r2SCAN+rVV10 predicts that the reaction Hf(NMe2)4 → C8H23HfN4* + H* (by C-H scission, on the surface's metal atoms; Hf(NMe2)4 = tetrakis(dimethylamido)hafnium) at a full inhibitor layer of aniline (bound by aniline → C6H6N* + ½ H2; 4.0 per nm²), less one molecule per cell, on 0.25 ML O(hcp)/Ru(0001) in the (2×2) phase (A = 1.76 nm² per cell) has a Bader charge of the reacting Ru atom at the transition state of 0.05 e, a Bader charge of the reacting C atom at the transition state of 0.47 e and a Bader charge of the reacting H atom at the transition state of -0.17 e.